First-principles data

* CNVZr in R3m, uniaxially strained by -1% along [0001]: DFT (PBEsol) computed band gap 0.00 eV
* Ag2F14ZnZr2 in C2/m: HSE06 hybrid DFT computed band gap 0.96 eV